Computed values

TiCu₂Al (space group P6₃/mmc), neutral antisite titanium on the aluminum sublattice, supercell of 32 atoms by HSE03 -> density of electronic states g(E) within roughly 0.4 eV on either side of the Fermi level 0.432 states/eV per atom
Mg₃CuAl₃Ge₂ (space group P31m) by HISS -> density of electronic states g(E) within roughly 0.4 eV on either side of the Fermi level 0.207 states/eV per atom
B2 VRu (space group Pm3̄m), zirconium replacing vanadium, 1 of 16 replaced by DFT (PBEsol) -> density of electronic states g(E) within roughly 0.4 eV on either side of the Fermi level 1.512 states/eV per atom
Ca₂Cu₃Ga (space group P6₃/mmc) by BEEF-vdW -> density of electronic states g(E) within roughly 0.4 eV on either side of the Fermi level 0.460 states/eV per atom
Si₆C (space group I4̄m2) by GFN1-xTB (tight binding) -> density of electronic states g(E) within roughly 0.4 eV on either side of the Fermi level 0.046 states/eV per atom
PtAu2Zn (space group P4/mmm), neutral Au vacancy, 32-atom cell by r2SCAN meta-GGA -> density of electronic states g(E) within roughly 0.4 eV on either side of the Fermi level 0.202 states/eV per atom
beta1-Cu₃Al (space group Fm3̄m), manganese replacing aluminum, 1 of 8 replaced by DFT (PBEsol) -> density of electronic states g(E) within roughly 0.4 eV on either side of the Fermi level 0.310 states/eV per atom, spin polarisation near the Fermi level -12.45 %, total magnetization of the cell 3.963 Bohr magnetons, maximum spin magnetic moment on a single atom 3.652 Bohr magnetons
L10 NiFe (space group P4/mmm), lead replacing iron, 1 of 16 replaced by DFT (PBEsol) -> density of electronic states g(E) within roughly 0.4 eV on either side of the Fermi level 0.800 states/eV per atom, spin polarisation near the Fermi level -33.79 %, maximum spin magnetic moment on a single atom 2.672 Bohr magnetons
Zr3S3Se2Te (space group P3m1), Sb substituting for Zr (next to 6 S), 1 in 12 by r2SCAN+D3(BJ) -> density of electronic states g(E) within roughly 0.4 eV on either side of the Fermi level 0.122 states/eV per atom
CV2 (space group P-3m1) by DFT-LDA -> density of electronic states g(E) within roughly 0.4 eV on either side of the Fermi level 0.675 states/eV per atom
SrSc₂FeO₆ (space group R3̄), ruthenium replacing iron, 1 of 4 replaced by HSE06 hybrid DFT -> density of electronic states g(E) within roughly 0.4 eV on either side of the Fermi level 0.102 states/eV per atom, spin polarisation near the Fermi level 100 %, total magnetization of the cell 16 Bohr magnetons, maximum spin magnetic moment on a single atom 3.811 Bohr magnetons
Mn₆BGe₂ (space group P6̄2m), neutral manganese vacancy defect (13-fold site), supercell of 27 atoms by DFT-LDA -> density of electronic states g(E) within roughly 0.4 eV on either side of the Fermi level 1.143 states/eV per atom, spin polarisation near the Fermi level 7.73 %, total magnetization of the cell 40.66 Bohr magnetons, maximum spin magnetic moment on a single atom 2.656 Bohr magnetons